Simulation summary

Formula; Symmetry; Case; Theory; Remark; γ_surf [J/m2]
BiGaO3(100) surface; No. 62; 8.4-Å-thick slab; r2SCAN+D3(BJ); -; 1.1
La3N2S(11-20) surface; No. 164; 9.5-Å-thick slab; HSE; doubtful: it includes the strain energy of another functional's geometry; 1.2
Mn3Co; I4/mmm; (100) surface, 6.9 Å film; GGA-PBEsol; doubtful; 3.5
SnGe3(11-20) surface; No. 148; 5.2-Å-thick slab; LDA; doubtful: it includes the strain energy of another functional's geometry; 0.7
ZrNbMn4; P-3m1; (10-10) surface, 8.3 Å film; PET-OMat-S (machine-learned potential); -; 2.4
Co2PtNi3Al6(100) surface; No. 10; 6.1-Å-thick slab; PET-OMat-S (machine-learned potential); -; 1.7
Mg4CuIn; C2/c; (001) surface, 9.9 Å film; WC; doubtful: it includes the strain energy of another functional's geometry; 1.0
Nb2V3Fe(10-10) surface; No. 194; 8.6-Å-thick slab; HSE; doubtful: it includes the strain energy of another functional's geometry; 3.0
Zr6CO2; P-31m; (10-10) surface, 19.5 Å film; GGA-PBEsol; -; 1.7
BaCuAlSi2(100) surface; No. 119; 6.5-Å-thick slab; LDA; doubtful: it includes the strain energy of another functional's geometry; 1.0
ZrPd2Cu; I4/mmm; (100) surface, 7.9 Å film; WC; doubtful: it includes the strain energy of another functional's geometry; 2.2
YNi4GaAl2; R-3m; (11-20) surface, 8.0 Å film; HISS; doubtful: it includes the strain energy of another functional's geometry; 1.7
Mn3ReO6; P21/c; (010) surface, 5.2 Å film; PET-OMat-S (machine-learned potential); not the ground state; 0.6
SrAgAl2Si(010) surface; No. 44; 4.4-Å-thick slab; HSE12s; doubtful: it includes the strain energy of another functional's geometry; 0.9
NbRhNi(100) surface; No. 38; 5.8-Å-thick slab; r2SCAN+rVV10; -; 2.8
ScTiGe4(010) surface; No. 38; 5.6-Å-thick slab; r²SCAN; doubtful: the cell's symmetry or starting geometry may have kept it from a lower structure; 1.6